| compound | functional | remark | result |
|---|---|---|---|
| hexagonal Nb2GaC (0001)/TiSi2 (001) [Fddd] stack | r2SCAN+rVV10 | - | work of interfacial separation 4.67 J m⁻²; shortest film–substrate distance 2.52 Å; work function of Nb2GaC minus that of TiSi2 1.06 eV |
| cubic Fe (111)/rhombohedral Sb2Te2Se (0001) stack | r2SCAN+rVV10 | - | shortest film–substrate distance 2.66 Å; interface dipole -0.318 eV |
| cubic Al (111)/rhombohedral PdCoO2 (0001) stack | r2SCAN+rVV10 | - | work of interfacial separation 6.12 J m⁻²; shortest film–substrate distance 2.49 Å; work function of Al minus that of PdCoO2 -0.417 eV |
| cubic TiC (100)/tetragonal Ga2AsP (100) [zincblende (110)] stack, lattice match 3 | r2SCAN+rVV10 | this method failed a lab check: work of separation | work of interfacial separation 1.21 J m⁻² |
| MoSeS on SnSe2 | r2SCAN+rVV10 | - | areal binding energy 15.1 meV/Å²; interfacial distance 3.39 Å; interface dipole 0.0613 eV |
| PtSe2/ZrNCl vdW heterojunction | HSE06 with r2SCAN's spin-orbit shift | - | calculated band gap of ZrNCl 2.88 eV; calculated band gap of PtSe2 1.74 eV |
| rhombohedral PtCoO2 (01-12)/hexagonal AlB2 (10-11) stack | r2SCAN+rVV10 | - | work of interfacial separation 2.38 J m⁻²; shortest film–substrate distance 1.47 Å; work function of PtCoO2 minus that of AlB2 0.670 eV |
| hexagonal Zr (0001)/cubic Ni (111) stack | r2SCAN+rVV10 | - | work of interfacial separation 4.83 J m⁻²; shortest film–substrate distance 2.42 Å; work function of Zr minus that of Ni -0.596 eV |
| interface between CaCd and amorphous Al2O3 | r²SCAN | a learned potential made the glass | work function of the metal surface exposed by separating the interface 2.75 eV; rigid work of separation 2.35 J m⁻² |
| interface between Ti3Ni and amorphous HfO2 | r²SCAN | a learned potential made the glass; this method failed a lab check: effective work function on HfO₂ | WF_eff 3.56 eV |
| cubic Ta (111)/trigonal La2O2Se (0001) stack | r2SCAN+rVV10 | this method failed a lab check: work of separation | work of interfacial separation 2.15 J m⁻² |
| P3221 SiO2(01-11) on P21/c La2SiO5(010) | r2SCAN+rVV10 with HSE06 band edges | - | VBO (SiO2 − La2SiO5) -0.922 eV; CBO (SiO2 − La2SiO5) 0.700 eV |
| rhombohedral NiS (02-21)/orthorhombic BaZnF4 (010) stack | r2SCAN+rVV10 | - | shortest film–substrate distance 2.24 Å; interface dipole 0.453 eV |
| cubic Li (110)/orthorhombic PtSi (011) stack | r2SCAN+rVV10 | - | work of interfacial separation 2.33 J m⁻²; shortest film–substrate distance 2.48 Å; work function of Li minus that of PtSi -1.70 eV |
| tetragonal CdSiAs2 (101)/cubic BaZrO3 (110) stack | r2SCAN+rVV10 | - | work of interfacial separation 0.665 J m⁻²; shortest film–substrate distance 2.19 Å; interface dipole 0.494 eV |
| cubic PrH2 (110)/tetragonal BaSrTi2O6 (100) [perovskite (110)] stack | r2SCAN+rVV10 | - | shortest film–substrate distance 2.37 Å; interface dipole -1.89 eV |